Simulation summary

crystal & system & theory & remark & result \\
\hline
amorphous In-Ga-Zn oxide (In:Ga:Zn = 2:1:3) & O atom (bonded to 2 In and 2 Zn; 3.72 Å from the defect) at an O vacancy holding one H (charge -1; as H on metal; the missing O was bonded to 1 In and 3 Zn; nearest metals Zn at 2.0 Å, Zn at 2.2 Å, In at 2.2 Å, Zn at 2.4 Å and Zn at 3.2 Å) & HSE06 on r2SCAN geometries & such values missed their lab check; a learned potential made the glass; it may ionize in a larger cell; metals trap two of the electrons, and in HSE06 such forms are almost never as stable as charge +1 & ¹⁷O QCC (C_Q) 2.21 MHz \\
amorphous InGaO_x (In/Ga = 3/1) & O atom (bonded to 2 In and 1 Ga; to 2 In and 2 Ga without the defect; 3.22 Å from the defect) at an O vacancy (charge +2; the missing O was bonded to 3 In; nearest metals In at 2.2 Å, In at 2.3 Å, In at 2.4 Å, Ga at 3.6 Å and Ga at 3.8 Å) & LAK on r2SCAN geometries & such values missed their lab check; a learned potential made the glass; includes a lasting rearrangement of the glass & ¹⁷O QCC (C_Q) 4.58 MHz \\
amorphous InGaO_x (In/Ga = 1/5) & O atom (bonded to 4 Ga at 1.90 to 2.08 Å), defect-free, quenched sample 7 & HSE06 on r2SCAN geometries & such values missed their lab check; a learned potential made the glass & ¹⁷O QCC (C_Q) 2.36 MHz \\
amorphous InZnO_x (In/Zn = 1/2) & O atom (bonded to 2 In and 2 Zn; 3.04 Å from the defect) at an O vacancy with one H 2.9 Å away (charge -1; as H on metal; the missing O was bonded to 1 In and 3 Zn; the metals nearest to the vacant site are Zn at 1.5 Å, Zn at 1.6 Å, Zn at 1.9 Å, In at 2.7 Å and In at 2.9 Å) & LAK on r2SCAN geometries & such values missed their lab check; a learned potential made the glass; metals trap two of the electrons, and in HSE06 such forms are almost never as stable as charge +1 & ¹⁷O QCC (C_Q) -3.68 MHz \\
amorphous InGaO_x (In/Ga = 2/1) & O atom (bonded to 2 In and 2 Ga; 3.65 Å from the defect) at an O vacancy with one H 2.8 Å away (charge -1; as H on metal; the missing O was bonded to 2 In and 2 Ga; the metals nearest to the vacant site are In at 1.8 Å, Ga at 1.9 Å, In at 2.2 Å, Ga at 2.5 Å and Ga at 3.6 Å) & DFT (r2SCAN) & such values missed their lab check; a learned potential made the glass; metals trap two of the electrons, and in HSE06 such forms are almost never as stable as charge +1; includes a lasting rearrangement of the glass & ¹⁷O QCC (C_Q) 3.72 MHz; electric-field-gradient (EFG) asymmetry η 0.81 \\
amorphous InGaO_x (In/Ga = 1/2) & O atom (bonded to 3 In and 1 Ga at 1.91 to 2.21 Å), defect-free, quenched sample 5 & HSE06 on r2SCAN geometries & such values missed their lab check; a learned potential made the glass & ¹⁷O QCC (C_Q) 1.45 MHz \\
amorphous GaZnO_x (Ga/Zn = 5/1) & O atom (bonded to 3 Ga; to 4 Ga without the defect; 2.95 Å from the defect) at an O vacancy (charge +2; the missing O was bonded to 3 Ga; nearest metals Ga at 2.3 Å, Ga at 2.3 Å, Ga at 2.9 Å, Ga at 3.0 Å and Zn at 3.3 Å) & LAK on r2SCAN geometries & such values missed their lab check; a learned potential made the glass; includes a lasting rearrangement of the glass & ¹⁷O QCC (C_Q) 5.27 MHz \\
amorphous InGaO_x (In/Ga = 1/1) & O atom (neighbours Ga at 1.83 Å (which has 4 O), Ga at 1.92 Å (4 O), Ga at 1.96 Å (3 O); 3.3 Å from the defect) at an O vacancy (charge 0; the missing O was bonded to 3 In and 1 Ga; nearest metals Ga at 1.6 Å, In at 2.1 Å, In at 2.6 Å, In at 2.6 Å and Ga at 3.6 Å) & HSE06 on r2SCAN geometries & such values missed their lab check; a learned potential made the glass & ¹⁷O QCC (C_Q) 7.02 MHz; electric-field-gradient (EFG) asymmetry η 0.19 \\
non-crystalline In–Ga–Zn oxide with [In]:[Ga]:[Zn] = 1:1:2 & O atom (bonded to 1 In and 2 Ga; 2.94 Å from the defect) at an O vacancy holding two H (charge +2; as one H on metal and a hydroxyl; the missing O was bonded to 1 Ga and 2 Zn; nearest metals Ga at 1.9 Å, Zn at 2.0 Å, Zn at 2.5 Å, Ga at 3.3 Å and Zn at 3.4 Å) & HSE06 on r2SCAN geometries & such values missed their lab check; a learned potential made the glass & ¹⁷O QCC (C_Q) 6.36 MHz \\
non-crystalline In–Ga–Zn oxide with [In]:[Ga]:[Zn] = 5:1:6 & O atom (bonded to 2 In and 1 Ga; 3.90 Å from the defect) at interstitial H (charge -1; as H on metal; nearest metals In at 1.8 Å, Ga at 2.2 Å, Zn at 2.6 Å, Zn at 2.7 Å and Ga at 2.9 Å) & DFT (r2SCAN) & such values missed their lab check; a learned potential made the glass; usually not the lowest form at this charge & ¹⁷O QCC (C_Q) 5.06 MHz; electric-field-gradient (EFG) asymmetry η 0.35 \\
non-crystalline In–Ga–Zn oxide with [In]:[Ga]:[Zn] = 1:2:1 & O atom (bonded to 1 In, 1 Ga and 1 Zn at 1.82 to 2.07 Å), defect-free, quenched sample 5 & HSE06 on r2SCAN geometries & such values missed their lab check; a learned potential made the glass & ¹⁷O QCC (C_Q) 5.96 MHz \\
amorphous In2O3 (a-In2O3) & O atom (bonded to 3 In; 3.58 Å from the defect) at interstitial H (charge -1; as a hydroxyl; nearest metals In at 2.5 Å, In at 2.6 Å, In at 2.8 Å, In at 2.9 Å and In at 3.3 Å) & HSE06 on r2SCAN geometries & such values missed their lab check; a learned potential made the glass; it may ionize in a larger cell; metals trap two of the electrons, and in HSE06 such forms are almost never as stable as charge +1 & ¹⁷O QCC (C_Q) 5.09 MHz \\
non-crystalline In–Ga–Zn oxide with [In]:[Ga]:[Zn] = 2:1:2 & O atom (bonded to 2 In, 1 Ga and 1 Zn; 2.71 Å from the defect) at an O vacancy holding one H (charge -1; as H on metal; the missing O was bonded to 1 Ga and 3 Zn; nearest metals Zn at 1.7 Å, Ga at 2.1 Å, Zn at 2.5 Å, Zn at 2.8 Å and In at 2.8 Å) & DFT (r2SCAN) & such values missed their lab check; a learned potential made the glass; it may ionize in a larger cell; metals trap two of the electrons, and in HSE06 such forms are almost never as stable as charge +1 & ¹⁷O QCC (C_Q) -2.47 MHz; electric-field-gradient (EFG) asymmetry η 0.46 \\
amorphous InGaZnO4 (a-InGaZnO4) & O atom (bonded to 1 In, 1 Ga and 1 Zn; 3.04 Å from the defect) at an O vacancy with one H 4.2 Å away (charge -1; as H on metal; the missing O was bonded to 2 In, 1 Ga and 1 Zn; the metals nearest to the vacant site are In at 1.6 Å, In at 2.0 Å, Zn at 2.2 Å, Ga at 3.3 Å and Ga at 3.4 Å) & HSE06 on r2SCAN geometries & such values missed their lab check; a learned potential made the glass; metals trap two of the electrons, and in HSE06 such forms are almost never as stable as charge +1 & ¹⁷O QCC (C_Q) 4.31 MHz \\
non-crystalline In–Ga–Zn oxide with [In]:[Ga]:[Zn] = 1:3:6 & O atom (bonded to 4 Zn at 1.93 to 1.95 Å), defect-free, quenched sample 6 & HSE06 on r2SCAN geometries & such values missed their lab check; a learned potential made the glass & ¹⁷O QCC (C_Q) -1.26 MHz \\
amorphous In-Ga-Zn oxide (In:Ga:Zn = 3:1:1) & O atom (bonded to 2 In and 2 Ga; 2.80 Å from the defect) at an O vacancy (charge +2; the missing O was bonded to 1 In and 2 Ga; nearest metals Ga at 2.1 Å, Ga at 2.2 Å, In at 2.8 Å, In at 3.4 Å and In at 3.5 Å) & DFT (r2SCAN) & such values missed their lab check; a learned potential made the glass & ¹⁷O QCC (C_Q) 2.52 MHz; electric-field-gradient (EFG) asymmetry η 0.57 \\
non-crystalline In–Ga–Zn oxide with [In]:[Ga]:[Zn] = 4:1:1 & O atom (bonded to 4 In; 3.78 Å from the defect) at interstitial H (charge -1; as H on metal; nearest metals Zn at 1.7 Å, In at 1.9 Å, In at 3.1 Å, Zn at 3.2 Å and In at 3.2 Å) & DFT (r2SCAN) & such values missed their lab check; a learned potential made the glass; usually not the lowest form at this charge & ¹⁷O QCC (C_Q) -3.29 MHz; electric-field-gradient (EFG) asymmetry η 0.65 \\
amorphous In-Ga-Zn oxide (In:Ga:Zn = 2:3:1) & O atom (bonded to 1 In, 1 Ga and 1 Zn; 3.42 Å from the defect) at interstitial H (charge -1; as H on metal; nearest metals Ga at 1.7 Å, Zn at 1.7 Å, Ga at 2.5 Å, In at 3.5 Å and In at 3.6 Å) & HSE06 on r2SCAN geometries & such values missed their lab check; a learned potential made the glass; usually not the lowest form at this charge; includes a lasting rearrangement of the glass & ¹⁷O QCC (C_Q) 5.91 MHz \\
non-crystalline In–Ga–Zn oxide with [In]:[Ga]:[Zn] = 5:1:3 & O atom (bonded to 2 In and 2 Zn; 2.72 Å from the defect) at an O vacancy holding two H (charge 0; as two H on metals; the missing O was bonded to 2 In, 1 Ga and 1 Zn; nearest metals Zn at 2.1 Å, Ga at 2.1 Å, In at 2.2 Å, In at 2.3 Å and In at 3.4 Å) & LAK on r2SCAN geometries & such values missed their lab check; a learned potential made the glass & ¹⁷O QCC (C_Q) -2.87 MHz \\
amorphous In-Zn oxide (In:Zn = 1:5) & O atom (bonded to 2 In and 2 Zn; 3.99 Å from the defect) at an O vacancy (charge 0; the missing O was bonded to 1 In and 3 Zn; nearest metals Zn at 1.7 Å, Zn at 1.9 Å, Zn at 2.0 Å, In at 2.6 Å and Zn at 3.1 Å) & DFT (r2SCAN) & such values missed their lab check; a learned potential made the glass; it may ionize in a larger cell & ¹⁷O QCC (C_Q) -2.62 MHz; electric-field-gradient (EFG) asymmetry η 0.52 \\
non-crystalline In–Ga–Zn oxide with [In]:[Ga]:[Zn] = 1:4:1 & O atom (bonded to 2 In and 2 Zn at 2.01 to 2.20 Å), defect-free, quenched sample 8 & HSE06 on r2SCAN geometries & such values missed their lab check; a learned potential made the glass & ¹⁷O QCC (C_Q) 2.21 MHz \\
amorphous GaZnO_x (Ga/Zn = 1/2) & O atom (bonded to 2 Ga and 2 Zn; 3.10 Å from the defect) at interstitial H (charge -1; as H on metal; nearest metals Zn at 1.6 Å, Zn at 2.0 Å, Zn at 2.4 Å, Ga at 2.5 Å and Ga at 2.9 Å) & LAK on r2SCAN geometries & such values missed their lab check; a learned potential made the glass; usually not the lowest form at this charge; includes a lasting rearrangement of the glass & ¹⁷O QCC (C_Q) -2.93 MHz \\
amorphous InZnO_x (In/Zn = 5/1) & O atom (bonded to 3 In at 2.08 to 2.20 Å), defect-free, quenched sample 7 & DFT (r2SCAN) & such values missed their lab check; a learned potential made the glass & ¹⁷O QCC (C_Q) 3.35 MHz; electric-field-gradient (EFG) asymmetry η 0.70 \\
amorphous InZnO_x (In/Zn = 2/1) & O atom (of a hydroxyl; neighbours Zn at 1.98 Å (which has 4 O), In at 2.21 Å (3 O); H at 0.980 Å; 0.98 Å from the defect) at interstitial H (charge -1; as a hydroxyl; nearest metals Zn at 2.4 Å, In at 2.5 Å, Zn at 2.6 Å, In at 2.8 Å and In at 3.1 Å) & LAK on r2SCAN geometries & such values missed their lab check; a learned potential made the glass; metals trap two of the electrons, and in HSE06 such forms are almost never as stable as charge +1; includes a lasting rearrangement of the glass & ¹⁷O QCC (C_Q) -5.84 MHz; electric-field-gradient (EFG) asymmetry η 0.65 \\